{"formula": "Pt2S3Te", "sg": "Pm", "xc": "rev-vdW-DF2", "density of states within about 0.4 eV of the Fermi energy [states/eV per atom]": 0.258}
{"formula": "Ni2SSe", "sg": "I-4m2", "xc": "rMGGAC", "remark": "doubtful: the run may have ended in a false, metastable or unconverged electronic or spin state", "density of states within about 0.4 eV of the Fermi energy [states/eV per atom]": 0.569}
{"formula": "Hf5Zr3N8", "sg": "P2/m", "case": "biaxially strained by -2.25% in the (001) plane", "xc": "r2SCAN", "density of states within about 0.4 eV of the Fermi energy [states/eV per atom]": 0.271, "E(ε) − E(0) [meV per atom]": 19.29, "half-trace of the in-plane stress tensor (compression negative) [GPa]": -11.81}
{"formula": "Pd3Ge", "sg": "Pmmn", "xc": "PBEsol", "density of states within about 0.4 eV of the Fermi energy [states/eV per atom]": 0.469}